Simulation summary

| Compound | Symmetry | Theory | Remark | Calculated band gap [eV] | lab value |
|---|---|---|---|---|---|
| Bi$_2$AuS$_3$Cl | Cm | HSE | - | 1.61 | - |
| BN | Imm2 | r²SCAN | - | 2.12 | BN (phase not stated): band gap 6.4 eV (300 K, indirect) |
| Cs$_2$LiInF$_6$ | R$\bar{3}$m | HSE | - | 7.75 | - |
| Cs$_2$KGaAs$_2$ | Ibam | HSE | - | 1.40 | - |
| Th$_3$Zr$_2$Pt$_5$Sn$_5$ | C2 | HSE | - | 1.11 | - |
| CuCrSe$_2$ | R3m | HSE | - | 0.93 | - |
| DyPtSn | P$\bar{6}$2m | GGA-PBE | 4f levels left out | 0.00 | - |
| LiBC$_3$ | Pmm2 | HSE | - | 0.00 | - |